Calculated properties

* Cu3GeS4 (space group No. 121): rev-vdW-DF2 density of states within about 0.2 eV of the Fermi level 0.579 states/eV per atom
* PdCu4Sn (space group F-43m): AM05+SOC density of states within about 0.2 eV of the Fermi level 0.489 states/eV per atom
* Mg2Cu3Ge (space group No. 166): SG4 density of states within about 0.2 eV of the Fermi level 0.270 states/eV per atom
* LaBr2 (space group No. 160): optB88-vdW (remark: doubtful: the average over energy may be far from the value at the Fermi level itself, and can even change the other way) density of states within about 0.2 eV of the Fermi level 1.535 states/eV per atom
* HfV3Ga2C2 (space group P3m1): DFT-PBEsol density of states within about 0.2 eV of the Fermi level 0.520 states/eV per atom, shear modulus (Hill average) 118.8 GPa, Young's modulus (Hill average) 291.0 GPa, elastic constant C11 328.0 GPa, elastic constant C12 90.20 GPa, elastic constant C13 112.5 GPa
* ordered Sn0.25Ge0.75 (space group No. 166): AM05 density of states within about 0.2 eV of the Fermi level 0.055 states/eV per atom
* Zr4AgAl3 (space group No. 139): HISS density of states within about 0.2 eV of the Fermi level 0.637 states/eV per atom
* Sr2MnO3 (space group No. 71), on the lattice of Sr2CuO3: DFT-HSE06 density of states within about 0.2 eV of the Fermi level 0.078 states/eV per atom, spin polarisation near the Fermi level -3.27 %, largest spin moment on one atom 3.444 μB